A (11-20) slab of LiMnIrO$_{6}$ in P312 (slab thickness = 7.5 Å) was studied in PET-OMat-S (machine-learned potential), where its surface energy equals 0.60 J/m².
Neutral $\mathrm{Ga_{Sb}}$ (site 2 of 3) in Ga$_{7}$P$_{2}$As$_{2}$Sb$_{3}$ in Cm (supercell of 28 atoms) was studied in PBEsol+D3(BJ), where its calculated energy of the lowest unoccupied state relative to the highest occupied state equals 0.000 eV.
Within hybrid DFT (HSE06), neutral $\mathrm{Va_{O}}$ in a sheet of CaO$_{4}$Cl$_{2}$ (supercell of 28 atoms) (remark: doubtful) is found to have a VBM depth below vacuum of 5.63 eV.
Within PET-OMat-S (machine-learned potential), Hf$_{6}$NiSe$_{2}$ in P-62m (remark: without LO-TO splitting) is found to have a maximum zone-center phonon frequency (no LO-TO splitting) of 218 1/cm.
A 2D form of Mg$_{2}$NiBr$_{6}$ in C2/m (1-layer slab) was studied in HSE06+D3, where its calculated band-gap energy equals 3.64 eV.
Neutral $\mathrm{Va_{Se}}$ (next to 1 Al, 2 Cr and 1 Zn) in Zn$_{2}$Cr$_{3}$AlSe$_{8}$ in R-3m (28-atom supercell, referenced to the pure elements) was studied in DFT (r2SCAN), where its ΔE$_{f}$ equals 3.23 eV.
Within rigid-ion Morse (force field), Sc2TiO5 in Cmcm is found to have an average volume per atom of 12.7 Å^3/atom.
Within DFT (PBEsol), a (11-20) slab of Ba$_{2}$PtPdGa$_{6}$ in R-3m (slab thickness = 9.8 Å) (remark: doubtful: the cell's symmetry or starting geometry may have kept it from a lower structure) is found to have a D(E) averaged from about 0.2 eV below to about 0.2 eV above E$_{F}$ of 0.432 states/eV per atom.